Formula & Theory & Remark & Result \\
\hline
dilute Au in Ir (800 °C, +1.5 GPa) & VASP (PBE) & positive pressure is hydrostatic tension & exchange barrier E_ex 1.13 eV; attempt frequency 2.34 THz; Arrhenius activation energy of the solute diffusivity 3.68 eV; log₁₀ D_solute (cm²/s) -19.63 \\
dilute Zr in Cu (400 °C, −0.5 GPa) & VASP (PBE) & positive pressure is hydrostatic tension & exchange barrier E_ex 0.150 eV; relaxation volume V_rel of the solute atom 12.9 Å3; attempt frequency 4.64 THz \\